Calculated properties

With DFT (PBEsol), we obtain for a (110) slab of cubic LiZn in Pm-3m (t_film = 10.7 Å) an E_surf of 0.76 J m-2.
With DFT (PBEsol), we obtain for a (10-11) slab of rhombohedral GaAlO3 in R-3 (t_film = 16.1 Å) an E_surf of 1.95 J m-2.
Calculations on the (110) surface of zinc-blende GaSb in F-43m (4.4 Å film) with r2SCAN+D4 yield an E_surf of 0.55 J m-2.
Calculations on a (010) slab of scotlandite (lead(II) sulfite) (t_film = 8.1 Å) with DFT (LDA) (remark: doubtful: it includes the strain energy of another functional's geometry) yield an E_surf of 0.72 J m-2.
Calculations on a (100) slab of tetragonal Na4MgTe2Cl2 in I4/mmm (t_film = 8.8 Å) with DFT (r2SCAN) yield an E_surf of 0.19 J m-2.
With DFT (PBEsol), we obtain for a (11-20) slab of rhombohedral VTaC2 in R-3m (t_film = 6.2 Å) (remark: doubtful: it includes the strain energy of another functional's geometry) an E_surf of 3.49 J m-2.
Calculations on the (10-10) surface of PtCuSn2 in P-3m1 (14.2 Å film) with DFT (PBEsol) (remark: doubtful: it includes the strain energy of another functional's geometry) yield an E_surf of 1.04 J m-2.
With DFT (PBE), we obtain for a (001) slab of orthorhombic TiRuSi in Pnma (t_film = 10.9 Å) an E_surf of 2.41 J m-2.
Calculations on a (10-10) slab of hexagonal CsTaTe3 in P6_3/mmc (t_film = 13.8 Å) with PET-OMat-S (machine-learned potential) yield an E_surf of 0.04 J m-2.
Calculations on a (11-20) slab of trigonal Pb2SnSSe2 in P3m1 (t_film = 8.6 Å) with DFT (PBE) yield an E_surf of 0.20 J m-2.
With PW91, we obtain for the (11-20) surface of BaSi2 in P6/mmm (8.2 Å film) (remark: doubtful: it includes the strain energy of another functional's geometry) an E_surf of 0.29 J m-2.
With DFT (PBEsol), we obtain for the (110) surface of CdSe in Fm-3m (8.0 Å film) an E_surf of 0.52 J m-2.
With DFT (LDA), we obtain for a (11-20) slab of hexagonal palladium(II) selenide (PdSe) in P6_3/mmc (t_film = 7.6 Å) (remark: doubtful: it includes the strain energy of another functional's geometry) an E_surf of 0.84 J m-2.
Calculations on a (11-20) slab of hexagonal LuAuGe in P6_3mc (t_film = 4.3 Å) with DFT (PBE) (remark: doubtful: it includes the strain energy of another functional's geometry) yield an E_surf of 1.19 J m-2.
Calculations on the (010) surface of Ta2W3Mo in Cmm2 (4.5 Å film) with DFT (PBEsol) yield an E_surf of 3.12 J m-2.
Calculations on a (001) slab of rock-salt gadolinium mononitride (t_film = 4.9 Å) with PET-OMat-S (machine-learned potential) yield an E_surf of 0.71 J m-2.
With DFT (r2SCAN), we obtain for a (001) slab of tetragonal Ti2Ag in I4/mmm (t_film = 17.8 Å) (remark: doubtful: it includes the strain energy of another functional's geometry) an E_surf of 2.91 J m-2.
With DFT (LDA), we obtain for the (110) surface of MnFe in P4/mmm (8.6 Å film) (remark: doubtful) an E_surf of 4.22 J m-2.
Calculations on the (100) surface of RbNaLi2O2 in Pmn21 (5.2 Å film) with PET-MAD-S 1.6 (machine-learned potential) yield an E_surf of 0.48 J m-2.
With PET-OMAD-S (machine-learned potential), we obtain for a (101) slab of tetragonal Zr4AuP in P4/mcc (t_film = 6.2 Å) an E_surf of 1.62 J m-2.
With DFT (PBEsol), we obtain for a (010) slab of orthorhombic W3Ag2 in Fmmm (t_film = 6.7 Å) an E_surf of 2.30 J m-2.
Calculations on the (010) surface of PdNiGeSi in P21/m (6.9 Å film) with DFT (r2SCAN) (remark: doubtful: it includes the strain energy of another functional's geometry) yield an E_surf of 1.52 J m-2.
Calculations on the (010) surface of In6P3Sb2As in Cm (13.0 Å film) with DFT (PBEsol) yield an E_surf of 0.46 J m-2.
With MACE-MPA-0 (machine-learned potential), we obtain for a (10-10) slab of trigonal CoNiTe4 in P-3m1 (t_film = 13.3 Å) an E_surf of 0.46 J m-2.